DFT results

When vacancy-ordered double perovskite Cs2TiCl6 is calculated with DFT-HSE06, the optical dielectric constant is 3.06, the refractive index n is 1.75, the birefringence is 0.000, the sub-bandgap reflectance is 0.074 and the electronic contribution to the polarizability is 25.4 Å³ per formula unit. We ran DFT-HSE06 on Ba4SrAu2O8 (space group I4/mmm) and found that its optical dielectric constant is 4.20, its refractive index n is 2.05, its birefringence is 0.149, its sub-bandgap reflectance is 0.119 and its electronic contribution to the polarizability is 31.5 Å³ per formula unit. We ran DFT-HSE06 on CdGaON (space group Pca2_1) and found that its optical dielectric constant is 4.93, its refractive index n is 2.22, its birefringence is 0.012, its sub-bandgap reflectance is 0.143 and its electronic contribution to the polarizability is 7.26 Å³ per formula unit. We ran r2SCAN+U and HSE06 on CuMg2Co3O8 (space group R3m) and found that its optical dielectric constant is 10.2, its ionic part of the relative permittivity is 4.29, its refractive index n is 3.20, its birefringence is 1.273, its sub-bandgap reflectance is 0.274 and its electronic contribution to the polarizability is 24.2 Å³ per formula unit. When GaAlS3 (space group Cmc2_1) is calculated with DFT-HSE06, the optical dielectric constant is 5.42, the refractive index n is 2.33, the birefringence is 0.335, the sub-bandgap reflectance is 0.159 and the electronic contribution to the polarizability is 13.9 Å³ per formula unit. When Ag3(AsF6)F2 (space group C222) is calculated with DFT-HSE06, the optical dielectric constant is 2.35, the refractive index n is 1.53, the birefringence is 0.052, the sub-bandgap reflectance is 0.044 and the electronic contribution to the polarizability is 13.9 Å³ per formula unit. We ran r2SCAN and r2SCAN+rVV10 on Ba2Mg2Sb2O (space group P6_3/mmc) and found that its optical dielectric constant is 7.82, its ionic part of the relative permittivity is 7.54, its refractive index n is 2.80, its birefringence is 0.384, its sub-bandgap reflectance is 0.224 and its electronic contribution to the polarizability is 32.8 Å³ per formula unit. When CaBe2N2 (space group I4/mcm) is calculated with DFT-HSE06, the optical dielectric constant is 4.58, the refractive index n is 2.14, the birefringence is 0.022, the sub-bandgap reflectance is 0.132 and the electronic contribution to the polarizability is 6.80 Å³ per formula unit.